DFT results

At the DFT-PBEsol level, monoclinic InMoO₄(0 0 1) (space group P2₁/c) (3.6 Å thick layer) shows a net magnetic moment μ of 0.2 Bohr magnetons per atom.
At the DFT (r2SCAN) level, tetragonal Fe₁₀B₄GaGe (space group I422) shows a net magnetic moment μ of 1.5 Bohr magnetons per atom.
According to DFT-PBEsol, trigonal PdCo₆Fe(11-20) (space group P3m1) (5.0 Å thick layer) has a net magnetic moment μ of 1.7 Bohr magnetons per atom.
At the DFT (r2SCAN) level, the (110) surface of MnCoO4 (space group Imma) (8.0 Å film) (remark: doubtful) shows a net magnetic moment μ of 0.7 Bohr magnetons per atom.